Simulation summary

With r²SCAN+rVV10, we obtain for orthorhombic Sm$_2$Se$_2$S (Cmcm, no. 63) a density of 6.30 g/cm³ and an energy above competing phases of 17 meV/atom.
Calculations on tetragonal TbAgSe$_2$ (I4$_1$md, no. 109) with rev-vdW-DF2 yield a density of 7.17 g/cm³ and an energy above competing phases of 71 meV/atom. Experiment gives TbAgSe2 (tetragonal, AgYbS2 type, I41md) a density of 7.17 g/cm³ (X-ray).
With r²SCAN+D4, we obtain for 1T-RhTe$_2$ a density of 8.24 g/cm³, an energy above competing phases of 39 meV/atom and a states at Fermi level of 0.53 per eV per atom. Measurements on it find a density of 8.26 g/cm³ (X-ray density).
With r2SCAN, we obtain for trigonal Ru$_{36}$O (P3m1, no. 156) (non-spin-polarized) a density of 12.22 g/cm³, a cohesive energy of 6.17 eV/atom and a states at Fermi level of 0.747 per eV per atom.
With r²SCAN+rVV10, we obtain for rhombohedral SrBi$_2$Te$_4$ (R$\bar{3}$m, no. 166) a density of 6.72 g/cm³, an energy above competing phases of 39 meV/atom and a cohesive energy of 3.15 eV/atom.
With r2SCAN, we obtain for orthorhombic Rb$_2$SiAs$_2$ (Ibam, no. 72) a density of 3.56 g/cm³, an energy above competing phases of -96 meV/atom and a cohesive energy of 2.96 eV/atom.
With r²SCAN+rVV10, we obtain for stannite ZnAg2GeS4 a density of 4.74 g/cm³, an energy above competing phases of 30 meV/atom and a cohesive energy of 3.49 eV/atom. In experiments on ZnAg2GeS4 (tetragonal), the density is 4.6799 g/cm³ (calculated from X-ray cell).
Calculations on monoclinic HfTi$_5$C$_3$ (C2/m, no. 12) with r2SCAN yield a density of 6.03 g/cm³, an energy above competing phases of 19 meV/atom, a cohesive energy of 6.59 eV/atom and a states at Fermi level of 0.36 per eV per atom.
Calculations on rhombohedral LiBiZn14Ge16O48 (R3) (no spin) with r²SCANh yield a density of 6.39 g/cm³.
Calculations on trigonal CrBe$_4$Al (P$\bar{3}$m1, no. 164) with r2SCAN yield a density of 3.26 g/cm³, an energy above competing phases of 22 meV/atom, a cohesive energy of 3.84 eV/atom and a states at Fermi level of 0.24 per eV per atom.
Calculations on defect chalcopyrite HgGa$_2$Se$_4$ with r²SCAN+rVV10 yield a density of 6.10 g/cm³, an energy above competing phases of -28 meV/atom and a cohesive energy of 3.11 eV/atom. Experimentally, it has a density of 6.18 g/cm³ (defect chalcopyrite).
With r2SCAN, we obtain for tetragonal ZrAuGa$_2$ (P4/mmm, no. 123) a density of 10.17 g/cm³, an energy above competing phases of 1 meV/atom, a cohesive energy of 4.25 eV/atom and a states at Fermi level of 0.33 per eV per atom.
Calculations on triclinic Y$_6$Bi$_{17}$RhO$_{36}$ (P1, no. 1) with r2SCAN yield a density of 7.76 g/cm³, an energy above competing phases of 108 meV/atom and a cohesive energy of 4.68 eV/atom.
Calculations on C15 YIr2 (Fd-3m) with revTPSS yield a density of 14.90 g/cm³ and a states at Fermi level of 0.54 per eV per atom.
Calculations on orthorhombic Gd$_2$ZrO$_5$ (Pnma, no. 62) with r2SCAN yield a density of 7.17 g/cm³, an energy above competing phases of 63 meV/atom and a cohesive energy of 7.19 eV/atom.
With r2SCAN, we obtain for LaIr2Zn2 (P4/mmm) a density of 11.48 g/cm³, an energy above competing phases of 40 meV/atom, a cohesive energy of 4.80 eV/atom and a states at Fermi level of 0.46 per eV per atom.
With r2SCAN, we obtain for monoclinic NaCaPd$_2$Si (C2, no. 5) a density of 4.90 g/cm³, an energy above competing phases of 58 meV/atom, a cohesive energy of 3.83 eV/atom and a states at Fermi level of 0.33 per eV per atom.
Calculations on trigonal TaMn$_3$ (P3m1, no. 156) with r²SCAN+rVV10 yield a density of 10.42 g/cm³, an energy above competing phases of 17 meV/atom, a cohesive energy of 4.74 eV/atom and a states at Fermi level of 0.63 per eV per atom.
Calculations on tetragonal Ni$_8$Si (I4/mmm, no. 139) with PBEsol yield a density of 8.87 g/cm³, an energy above competing phases of 19 meV/atom and a states at Fermi level of 1.12 per eV per atom.
Calculations on orthorhombic Ca$_2$In (Pnma, no. 62) with r²SCAN+rVV10 yield a density of 3.41 g/cm³, an energy above competing phases of 0 meV/atom, a cohesive energy of 2.82 eV/atom and a states at Fermi level of 0.65 per eV per atom.
With r2SCAN, we obtain for cubic PdAs$_2$ (Pa$\bar{3}$, no. 205) a density of 7.77 g/cm³, an energy above competing phases of -97 meV/atom, a cohesive energy of 3.63 eV/atom and a states at Fermi level of 0.15 per eV per atom. Experiment gives PdAs2 (Pa-3) a density of 7.94 g/cm³ (pyrite, 298 K).
Calculations on Ca12AgV7O32 (P1) with r2SCAN yield a density of 3.56 g/cm³, an energy above competing phases of 60 meV/atom and a cohesive energy of 5.76 eV/atom.
Calculations on Mn4Fe3In2 (P-1) with r2SCAN yield a density of 7.45 g/cm³, an energy above competing phases of 117 meV/atom, a cohesive energy of 3.43 eV/atom and a states at Fermi level of 0.51 per eV per atom.
With r²SCAN+rVV10, we obtain for monoclinic KSbS$_2$ (C2/c, no. 15) a density of 3.26 g/cm³, an energy above competing phases of -24 meV/atom and a cohesive energy of 3.32 eV/atom. As measured, KSbS2 (C2/c) has a density of 3.26 g/cm³ (monoclinic, X-ray density).